amorphous SiO$_2$ surface carrying 4.1 × 10¹⁴ OH/cm², band of the antisymmetric deformation of SiH3 bonded to O (2 modes per cell) at the reacting site after the step O-H* + SiH3(NiPr2) → O-SiH3* + HNiPr2, supercell cross-section 1.5 nm² by r2SCAN+rVV10 (remark: one small patch, and a learned potential made the glass; the product may have lower forms) → share of the assigned vibration in the band 73 %